1. ordered Rb$_{0.5}$K$_{0.5}$IO$_{3}$ (Pm, No. 6): DFT-PBEsol lowest optical-branch frequency at the BZ center (negative for an imaginary mode) -37.88 1/cm, average high-frequency dielectric constant 4.021, direction-averaged n(0) 2.005
2. intermetallic TiNbVW (F$\bar{4}$3m, No. 216), at a pressure of 6 GPa: DFT-PBEsol lowest optical-branch frequency at the BZ center (negative for an imaginary mode) 176.9 1/cm
3. lanthanum cobalt hydride (LaCoH$_{6}$) (R$\bar{3}$m, No. 166): DFT (LDA) lowest optical-branch frequency at the BZ center (negative for an imaginary mode) 107.1 1/cm, average high-frequency dielectric constant 8.757, direction-averaged n(0) 2.959, birefringence Δn (n$_{e}$ − n$_{o}$) 0.050
4. rubidium gold lithium selenide (Rb$_{2}$AuLiSe$_{2}$) (C2/m, No. 12): DFT-r2SCAN lowest optical-branch frequency at the BZ center (negative for an imaginary mode) 25.59 1/cm, average high-frequency dielectric constant 3.544, direction-averaged n(0) 1.883
5. zirconium tin nitride (Zr$_{2}$SnN) (R$\bar{3}$m, No. 166): DFT-r2SCAN lowest optical-branch frequency at the BZ center (negative for an imaginary mode) 87.16 1/cm
6. davemaoite (calcium metasilicate) (Pm$\bar{3}$m, No. 221), (110) in-plane biaxial strain of +3%: B1WC lowest optical-branch frequency at the BZ center (negative for an imaginary mode) 172.1 1/cm
7. yttrium pentaphosphide (YP$_{5}$) (P2$_{1}$/m, No. 11), uniaxial strain ε = +1.6% along [010]: DFT-HSE06 lowest optical-branch frequency at the BZ center (negative for an imaginary mode) 105.2 1/cm
8. hafnium zirconium indium nitride (HfZr$_{5}$In$_{3}$N$_{3}$) (Cm, No. 8): DFT-PBEsol lowest optical-branch frequency at the BZ center (negative for an imaginary mode) 82.24 1/cm
9. rubidium mercury fluoride (RbHgF) (P4/nmm, No. 129): PET-MAD-S 1.6 (machine-learned potential) lowest optical-branch frequency at the BZ center (negative for an imaginary mode) 20.30 1/cm
10. Cl$_{2}$PtS$_{2}$ (C2/m, No. 12), uniaxial strain ε = +1.6% along [010]: rVV10 lowest optical-branch frequency at the BZ center (negative for an imaginary mode) 96.70 1/cm
11. ordered Mg$_{0.75}$Hg$_{0.25}$Te (P$\bar{4}$3m, No. 215), at a pressure of 8 GPa: rev-vdW-DF2 lowest optical-branch frequency at the BZ center (negative for an imaginary mode) -31.07 1/cm
12. GaInAsSb (P3m1), +1.5% biaxial strain in the (11-20) plane, other dimensions held: DFT-PBEsol lowest optical-branch frequency at the BZ center (negative for an imaginary mode) 26.42 1/cm